{"compound": "Si4O5N2/Si(001) interface", "system": "O atom (bonded to 2 Si at 1.64 to 1.67 Å with an angle of 119°; 0.3 Å from the defect's centre; 1.3 Å into the amorphous Si4O5N2 from the interface) at an N vacancy (charge +1; 1.0 Å into the amorphous Si4O5N2 from the interface) in a stack", "method": "PBEsol ΔSCF on HSE06 geometries", "remark": "atoms' shifts narrowly missed their lab check; one small model of the interface; atoms move off their sites", "core-level O 1s binding-energy shift (relative to the mean line inside the amorphous Si4O5N2 without the defect) [eV]": 0.03, "initial-state part of the O 1s shift (relative to the mean line inside the amorphous Si4O5N2 without the defect) [eV]": 0.64, "final-state (screening) part of the O 1s shift (relative to the mean line inside the amorphous Si4O5N2 without the defect) [eV]": -0.61}
{"compound": "amorphous In-Ga-Zn-O (In:Ga:Zn = 2:1:2)", "system": "O atom (neighbours Ga at 1.85 Å (which has 4 O), Zn at 1.91 Å (4 O), Zn at 2.05 Å (5 O), Zn at 2.08 Å (5 O)), melt-quench model no. 3, without defects", "method": "r2SCAN ΔSCF", "remark": "not checked against measurements; a learned potential made the glass", "core-level O 1s binding-energy shift (relative to its element's mean in the defect-free film) [eV]": 0.26}
{"compound": "alpha-Al2O3", "space_group": "No. 167", "system": "missing aluminum atom next to a gallium dopant on an aluminum site, charge -3, atom: O with 2 Al at 1.76 to 1.83 Å and 1 Ga at 1.80 Å, 1.8 Å from the defect", "method": "r2SCAN ΔSCF", "remark": "such values missed their lab check", "core-level O 1s binding-energy shift (relative to the perfect crystal) [eV]": -1.93, "initial-state part of the O 1s shift (relative to the perfect crystal) [eV]": -1.91, "final-state (screening) part of the O 1s shift (relative to the perfect crystal) [eV]": -0.02}
{"compound": "bare NiSi(010), in the setting Pnma, whose b is the shortest axis", "system": "O atom (in OH; bonded to H, and to Si of the surface; donating an H bond to O) of reacted EtCOOH (split into C3H5O (on Ni and Si) and OH (on Si)), coverage 0.89 per nm²", "method": "RPBE ΔSCF on r2SCAN+rVV10 geometries", "remark": "not checked against measurements; the thin slab distorts; the surface is metastable, as it has a lower form; other products may be lower", "core-level O 1s binding-energy shift (relative to O bonded to H and C in gaseous EtCOOH, after adding the adsorbate-free surface's work function) [eV]": -4.11}
{"compound": "HfO2-on-SiO2 dielectric stack on the (110) surface of silicon", "system": "O atom (bonded to 1 Si at 1.62 Å and 1 Hf at 2.03 Å with an angle of 124°; 2.9 Å from the defect's centre; 0.8 Å into the amorphous HfO2 from the SiO2/HfO2 interface nearest the channel's upper face) at an O vacancy (charge 0; 1.6 Å into the amorphous SiO2 from the SiO2/HfO2 interface nearest the channel's upper face) in a stack", "method": "HSE06 ΔSCF", "remark": "atoms' shifts narrowly missed their lab check; one small model of the interface", "core-level O 1s binding-energy shift (relative to the same atom without the defect) [eV]": 0.10}
{"compound": "HfO2 on Al2O3 (both amorphous)", "system": "O atom (bonded to 3 Hf at 2.04 to 2.36 Å; 4.7 Å from the defect's centre; 3.3 Å into the amorphous HfO2 from the interface) at an O vacancy (charge 0; 4.1 Å into the amorphous HfO2 from the interface) in a stack", "method": "HSE06 ΔSCF", "remark": "atoms' shifts narrowly missed their lab check; one small model of the interface", "core-level O 1s binding-energy shift (relative to the same atom without the defect) [eV]": -0.06}
{"compound": "amorphous indium gallium oxide with an atomic In:Ga ratio of 2:1", "system": "O atom (of a hydroxyl; neighbours Ga at 1.95 Å (which has 5 O), Ga at 2.03 Å (6 O), In at 2.32 Å (5 O); H at 0.994 Å; 0.99 Å from the defect) at interstitial H (charge +1; as a hydroxyl; nearest metals Ga at 2.5 Å, Ga at 2.6 Å, Ga at 2.6 Å, In at 2.8 Å and In at 2.9 Å)", "method": "r2SCAN ΔSCF", "remark": "a learned potential made the glass; without the cell's charged background, about 0.2 eV higher per unit of positive charge", "core-level O 1s binding-energy shift (relative to its element's mean in the defect-free film) [eV]": 2.08}
{"compound": "a-InGaZnO4 model prepared by cooling at 3 K/ps", "system": "O atom (neighbours Ga at 1.94 Å (which has 5 O), Zn at 2.01 Å (4 O), In at 2.06 Å (4 O); 2.79 Å from the defect) at an O vacancy (charge 0; the missing O was bonded to 1 Ga and 2 Zn; nearest metals Ga at 1.4 Å, Zn at 1.8 Å, Zn at 1.9 Å, Ga at 2.9 Å and Ga at 3.0 Å)", "method": "HSE06 ΔSCF on r2SCAN geometries", "remark": "not checked against measurements; a learned potential made the glass", "core-level O 1s binding-energy shift (relative to its element's mean in the defect-free film) [eV]": -0.81}
{"compound": "beta-Ga2O3", "space_group": "C2/m", "system": "Zn on Ga's site next to interstitial H, charge 0, on the Ga site with 4 O at 1.84 to 1.87 Å, atom: O with 2 Ga at 1.81 to 1.88 Å and 1 Zn at 1.91 Å, 1.9 Å from the defect", "method": "HSE06 ΔSCF on r2SCAN geometries", "remark": "such values missed their lab check", "core-level O 1s binding-energy shift (relative to the same site in the perfect crystal) [eV]": -0.71, "core-level O 1s binding-energy shift (relative to the mean over O's sites in the perfect crystal) [eV]": -0.58}
{"compound": "diamond-cubic Ge", "space_group": "Fd-3m", "system": "P on Ge's site next to interstitial O, at the measured lattice, charge +1, atom: O with 1 P at 1.57 Å and 1 Ge at 1.84 Å, part of the defect", "method": "PBEsol ΔSCF on r2SCAN geometries", "remark": "such values missed their lab check; one k-point can split like atoms by about 0.3 eV", "core-level O 1s binding-energy shift (relative to interstitial O at charge 0) [eV]": 1.52}
{"compound": "HfO2/Si(001) interface", "system": "O atom (bonded to 3 Hf at 2.01 to 2.18 Å; 3.7 Å from the defect's centre; 3.1 Å into the amorphous HfO2 from the interface) at an O vacancy (charge +1; spin moment 1 μB; 0.9 Å into the amorphous HfO2 from the interface) in a stack", "method": "r2SCAN ΔSCF on HSE06 geometries", "remark": "atoms' shifts narrowly missed their lab check; one small model of the interface; the mean of any spin-split line", "core-level O 1s binding-energy shift (relative to the same atom without the defect) [eV]": 0.32}
{"compound": "monoclinic HfO2", "system": "silver dopant on a hafnium site, charge -3, atom: O with 2 Hf at 1.94 to 2.02 Å and 1 Ag at 2.25 Å, 2.3 Å from the defect", "method": "PBEsol ΔSCF on r2SCAN geometries", "remark": "such values missed their lab check", "core-level O 1s binding-energy shift (relative to the same site in the perfect crystal) [eV]": -1.28, "core-level O 1s binding-energy shift (relative to the mean over O's sites in the perfect crystal) [eV]": -1.52}
{"compound": "m-HfO2(001)/a-SiO2 heterostructure", "system": "O atom (bonded to 2 Si at 1.63 to 1.67 Å with an angle of 117°; 1.2 Å into the amorphous SiO2 from the interface) in a stack", "method": "PBEsol ΔSCF on HSE06 geometries", "remark": "atoms' shifts narrowly missed their lab check; one small model of the interface; includes this model's interface dipole", "core-level O 1s binding-energy shift (relative to the mean line inside the monoclinic HfO2) [eV]": 1.23, "initial-state part of the O 1s shift (relative to the mean line inside the monoclinic HfO2) [eV]": 0.02, "final-state (screening) part of the O 1s shift (relative to the mean line inside the monoclinic HfO2) [eV]": 1.21}
{"compound": "SiO2 on 4H-SiC(11-20)", "system": "O atom (bonded to 2 Si at 1.61 to 1.62 Å with an angle of 130°; 4.1 Å into the amorphous SiO2 from the interface) in a stack", "method": "PBEsol ΔSCF on HSE06 geometries", "remark": "atoms' shifts narrowly missed their lab check; one small model of the interface", "core-level O 1s binding-energy shift (relative to the mean line inside the amorphous SiO2) [eV]": -0.16, "initial-state part of the O 1s shift (relative to the mean line inside the amorphous SiO2) [eV]": -0.09, "final-state (screening) part of the O 1s shift (relative to the mean line inside the amorphous SiO2) [eV]": -0.07}
{"compound": "α-cristobalite SiO2(101) with 4.9 single silanols per nm²", "system": "O atom (in C3H9O3Si; bonded to 2 O) of the adsorbed product of the step O-SiMe3* + O3 → O-SiMe2(OOOMe)* (earlier: SiMe3(NMe2) binds at O-H and loses NMe2 as HNMe2), coverage 0.61 per nm²", "method": "r2SCAN ΔSCF on r2SCAN+rVV10 geometries", "remark": "not checked against measurements; the product may have lower forms; less sure, as electrons probably drifted into a level that the hole pulls down", "core-level O 1s binding-energy shift (relative to O bonded to 2 O in gaseous O3) [eV]": -6.30, "final-state (screening) part of the O 1s shift (relative to O bonded to 2 O in gaseous O3) [eV]": -2.31}
{"compound": "bare CoSi2(111), ending in a Si-Co-Si trilayer", "system": "O atom (bonded to C; one of 5 alike) of intact adsorbed Mo(CO)6, coverage 0.91 per nm²", "method": "RPBE ΔSCF on r2SCAN+rVV10 geometries", "remark": "not checked against measurements; at best metastable, as a reacted form is lower", "core-level O 1s binding-energy shift (relative to O bonded to C in gaseous hexacarbonylmolybdenum, after adding the adsorbate-free surface's work function) [eV]": -1.30}
{"compound": "clean (100)-oriented TiN surface", "system": "O atom (bonded to H and C, and to Ti of the surface) of intact adsorbed MeOH, coverage 0.86 × 10¹⁴ cm⁻²", "method": "RPBE ΔSCF on r2SCAN+rVV10 geometries", "remark": "not checked against measurements", "core-level O 1s binding-energy shift (relative to O bonded to H and C in gaseous MeOH, after adding the adsorbate-free surface's work function) [eV]": -2.16}
{"compound": "amorphous In-Zn oxide (In:Zn = 2:1)", "system": "O atom (neighbours Zn at 1.99 Å (which has 4 O), In at 2.10 Å (5 O), In at 2.15 Å (5 O)), defect-free, quenched sample 1", "method": "HSE06 ΔSCF on r2SCAN geometries", "remark": "not checked against measurements; a learned potential made the glass", "core-level O 1s binding-energy shift (relative to its element's mean in the defect-free film) [eV]": -0.03}
{"compound": "orthorhombic-phase (100) Hf0.5Zr0.5O2 on top of a-SiO2", "system": "O atom (bonded to 2 Hf at 2.05 to 2.13 Å and 1 Zr at 2.13 Å; 2.7 Å from the defect's centre; 5.6 Å into the orthorhombic Hf0.5Zr0.5O2 from the interface) at an O vacancy (charge 0; 3.0 Å into the orthorhombic Hf0.5Zr0.5O2 from the interface) in a stack", "method": "PBEsol ΔSCF on HSE06 geometries", "remark": "atoms' shifts narrowly missed their lab check; one small model of the interface; the alloy is an ordered stand-in", "core-level O 1s binding-energy shift (relative to the mean line inside the orthorhombic Hf0.5Zr0.5O2 without the defect) [eV]": -0.04, "initial-state part of the O 1s shift (relative to the mean line inside the orthorhombic Hf0.5Zr0.5O2 without the defect) [eV]": 0.11, "final-state (screening) part of the O 1s shift (relative to the mean line inside the orthorhombic Hf0.5Zr0.5O2 without the defect) [eV]": -0.15}
{"compound": "amorphous Ga-Zn oxide (Ga:Zn = 1:2)", "system": "O atom (neighbours Ga at 1.95 Å (which has 4 O), Ga at 1.95 Å (4 O), Ga at 1.97 Å (3 O), Zn at 2.20 Å (4 O); 2.59 Å from the defect) at an O vacancy (charge 0; the missing O was bonded to 2 Ga and 2 Zn; nearest metals Ga at 1.6 Å, Ga at 1.7 Å, Zn at 2.6 Å, Zn at 2.8 Å and Zn at 3.3 Å)", "method": "LAK ΔSCF on r2SCAN geometries", "remark": "not checked against measurements; a learned potential made the glass; includes a lasting rearrangement of the glass", "core-level O 1s binding-energy shift (relative to its element's mean in the defect-free film) [eV]": 1.10}
{"compound": "bixbyite In2O3", "system": "hydrogen interstitial defect next to a missing oxygen atom, charge +1, atom: O with 4 In at 2.11 to 2.28 Å, 2.7 Å from the defect", "method": "HSE06 ΔSCF on r2SCAN geometries", "remark": "such values missed their lab check; the H fills the vacancy", "core-level O 1s binding-energy shift (relative to the perfect crystal) [eV]": 0.63}
{"compound": "amorphous In-Ga-Zn-O (In:Ga:Zn = 10:1:1)", "system": "O atom (neighbours Ga at 1.87 Å (which has 4 O), In at 2.11 Å (4 O), In at 2.15 Å (5 O); 2.5 Å from the defect) at an O vacancy (charge 0; the missing O was bonded to 3 In; nearest metals In at 1.8 Å, In at 2.3 Å, In at 2.3 Å, In at 3.1 Å and In at 3.6 Å)", "method": "HSE06 ΔSCF on r2SCAN geometries", "remark": "not checked against measurements; a learned potential made the glass; it may ionize in a larger cell", "core-level O 1s binding-energy shift (relative to its element's mean in the defect-free film) [eV]": 0.33}
{"compound": "amorphous indium zinc oxide with an atomic In:Zn ratio of 1:1", "system": "O atom (neighbours Zn at 1.94 Å (which has 3 O), Zn at 2.03 Å (4 O), Zn at 2.04 Å (4 O), In at 2.10 Å (5 O); 1.7 Å from the defect) at an O vacancy (charge +2; the missing O was bonded to 1 In and 3 Zn; nearest metals Zn at 2.0 Å, Zn at 2.2 Å, Zn at 2.5 Å, In at 2.6 Å and Zn at 3.4 Å)", "method": "HSE06 ΔSCF on r2SCAN geometries", "remark": "not checked against measurements; a learned potential made the glass; without the cell's charged background, about 0.2 eV higher per unit of positive charge", "core-level O 1s binding-energy shift (relative to its element's mean in the defect-free film) [eV]": 1.30}
{"compound": "amorphous In-Ga-Zn-O (In:Ga:Zn = 1:2:1)", "system": "O atom (neighbours Ga at 1.84 Å (which has 5 O), Zn at 1.96 Å (4 O), In at 2.10 Å (5 O); 2.51 Å from the defect) at an O vacancy holding one H (charge -1; as H on metal; the missing O was bonded to 3 Ga; nearest metals In at 1.6 Å, Zn at 1.7 Å, In at 2.6 Å, Ga at 2.7 Å and Zn at 3.9 Å)", "method": "LAK ΔSCF on r2SCAN geometries", "remark": "not checked against measurements; a learned potential made the glass; metals trap two of the electrons, and in HSE06 such forms are almost never as stable as charge +1; without the cell's charged background, about 0.2 eV higher per unit of positive charge", "core-level O 1s binding-energy shift (relative to its element's mean in the defect-free film) [eV]": -0.20}